Simulation summary

At the r2SCAN+rVV10 level, a slab model of the cubic HfO2 (111) surface (Fm-3m, free-standing, 5 cation layers) (with 4 H2O taken up on each face per 44 Å² cell) (remark: not checked against measurements; the film left that phase as it relaxed, and what it became depends on the search; sensitive to the arrangement of H) shows a magnitude of the difference between its faces' vacuum levels of 0.00 eV.
At the PBEsol on r2SCAN+rVV10 geometries level, a free-standing (100) film of 6 cation layers cut from α-PbO2-type (Pbcn) TiO2 (indexed on a 4.5 × 5.5 × 4.9 Å cell, with 1 HF taken up on each face per 27 Å² cell) (remark: not checked against measurements; sensitive to the arrangement of H) shows a magnitude of the difference between its faces' vacuum levels of 0.01 eV.
According to HSE06 on r2SCAN+rVV10 geometries, a freestanding (101)-oriented monoclinic Hf0.5Zr0.5O2 (P21/c) thin film with a thickness of 3 cation layers (Hf and Zr in alternate planes, bare) (remark: not checked against measurements; the film left that phase as it relaxed, and what it became depends on the search) has a magnitude of the difference between its faces' vacuum levels of 0.10 eV.